When a surface Co atom (bonded to 9 Co, and to S of the adsorbate; 0.1 Å above the adsorbate-free surface's top heavy atom; one of 2 alike) beside intact adsorbed MeSH on Co(0001) (clean surface) (coverage 1.19 per nm²) is calculated with r²SCAN ΔSCF on r²SCAN+rVV10 geometries (remark: its lab check passed, but had no case like this; at best metastable, as a reacted form is lower; about the mean of a spin-split line), the XPS chemical shift of Co 2p3/2 from the substrate component is -0.08 eV, the Co 2p3/2 BE shift from the substrate line (initial-state part only) is -0.19 eV and the Co 2p3/2 final-state shift vs. the substrate line is 0.11 eV. When a surface Co atom (bonded to 7 Si, and to I of the adsorbate; 0.4 Å below the adsorbate-free surface's top heavy atom) beside intact adsorbed HI on bare CoSi2(111), ending in a Si-Co-Si trilayer (coverage 0.91 per nm²) is calculated with PBEsol ΔSCF on r²SCAN+rVV10 geometries (remark: its lab check passed, but had no case like this; at best metastable, as a reacted form is lower), the XPS chemical shift of Co 2p3/2 from the substrate component is -0.29 eV.